Computed values

When SrPbF6 in R-3 is calculated with HSE06+BSE, the electron–hole binding energy of the lowest direct excitonic state is 2.009 eV, the photon energy of the first optically allowed exciton resonance is 3.199 eV and the refractive index at λ = 589 nm from the Bethe–Salpeter equation is 1.746.
We ran HSE06+BSE on NaCdF3 in R3c, #161 (+2% uniaxial strain along [11-20]) and found that its electron–hole binding energy of the lowest direct excitonic state is 1.224 eV, its reflectance (589 nm) is 4.803 % and its optical constant n at 589 nm is 1.561.
We ran HSE06+BSE on CsClF6 in R-3, #148 and found that its electron–hole binding energy of the lowest direct excitonic state is 2.979 eV, its photon energy of the first optically allowed exciton resonance is 2.582 eV and its strong optical absorption onset E_onset at 10 μm⁻¹ is 2.528 eV.
We ran HSE06+BSE on COSe in R3m, #160 (+1.5% biaxial strain in the (10-10) plane) and found that its electron–hole binding energy of the lowest direct excitonic state is 3.667 eV and its photon energy of the first optically allowed exciton resonance is 4.013 eV.
We ran HSE06+BSE on Mg3Nb2O8 in C2/m (-2% uniaxial strain along [100]) and found that its electron–hole binding energy of the lowest direct excitonic state is 1.687 eV, its photon energy of the first optically allowed exciton resonance is 4.710 eV, its strong optical absorption onset E_onset at 10 μm⁻¹ is 5.244 eV, its reflectance (589 nm) is 10.68 % and its optical constant n at 589 nm is 1.971.
We ran HSE06+BSE on ScHI2 in R3m, #160 (+4.5% shear strain between [1-100] and [0001]) and found that its electron–hole binding energy of the lowest direct excitonic state is 0.414 eV, its photon energy of the first optically allowed exciton resonance is 2.865 eV and its refractive index at λ = 589 nm from the Bethe–Salpeter equation is 2.925.
We ran HSE06+BSE on BaSeF6 in C2 and found that its electron–hole binding energy of the lowest direct excitonic state is 1.744 eV, its photon energy of the first optically allowed exciton resonance is 4.090 eV, its strong optical absorption onset E_onset at 10 μm⁻¹ is 3.981 eV, its reflectance (589 nm) is 8.420 % and its optical constant n at 589 nm is 1.818.
When carbon tetrachloride in C2/c, #15 (at 8 GPa) is calculated with HSE06+BSE, the electron–hole binding energy of the lowest direct excitonic state is 1.528 eV and the refractive index at λ = 589 nm from the Bethe–Salpeter equation is 1.994.
When Mg2Ta2O7 in C2/m, #12 (-1.5% uniaxial strain along [100]) is calculated with HSE06+BSE, the electron–hole binding energy of the lowest direct excitonic state is 1.153 eV, the photon energy of the first optically allowed exciton resonance is 4.401 eV, the strong optical absorption onset E_onset at 10 μm⁻¹ is 4.519 eV, the reflectance (589 nm) is 10.79 % and the optical constant n at 589 nm is 1.978.
We ran HSE06+BSE on wurtzite beryllium oxide (-2.4% uniaxial strain along [1-100]) and found that its electron–hole binding energy of the lowest direct excitonic state is 0.659 eV, its photon energy of the first optically allowed exciton resonance is 9.035 eV and its refractive index at λ = 589 nm from the Bethe–Salpeter equation is 1.790. Experimentally, unstrained BeO (bromellite (wurtzite type), P63mc) has a refractive index of 1.719 (at 589 nm). Experimentally, unstrained BeO (wurtzite, P63mc) has an exciton binding energy of 175 meV.
We ran HSE06+BSE on sulfur dioxide in Aea2, #41 (+0.8% uniaxial strain along [100]) and found that its electron–hole binding energy of the lowest direct excitonic state is 4.129 eV, its photon energy of the first optically allowed exciton resonance is 3.657 eV and its strong optical absorption onset E_onset at 10 μm⁻¹ is 3.628 eV.
We ran HSE06+BSE on magnesium pyroarsenate in C2/m, #12 (on the lattice of Mg2Ta2O7) and found that its electron–hole binding energy of the lowest direct excitonic state is 1.015 eV, its photon energy of the first optically allowed exciton resonance is 3.289 eV, its strong optical absorption onset E_onset at 10 μm⁻¹ is 3.203 eV, its reflectance (589 nm) is 9.135 % and its optical constant n at 589 nm is 1.866.
When C3BrN in P2_1/m, #11 is calculated with HSE06+BSE, the electron–hole binding energy of the lowest direct excitonic state is 2.525 eV.
We ran HSE06+BSE on C2H8MgN2O4Te2 in P2_1/c, #14 (at 8 GPa) and found that its electron–hole binding energy of the lowest direct excitonic state is 0.764 eV and its photon energy of the first optically allowed exciton resonance is 2.525 eV.
We ran HSE06+BSE on Rb2SCl4Br2 in I4/mmm, #139 and found that its electron–hole binding energy of the lowest direct excitonic state is 1.322 eV and its photon energy of the first optically allowed exciton resonance is 2.152 eV.
We ran HSE06+BSE on lead zinc tungstate in I4/m, #87 and found that its electron–hole binding energy of the lowest direct excitonic state is 0.400 eV, its reflectance (589 nm) is 20.80 % and its optical constant n at 589 nm is 2.677.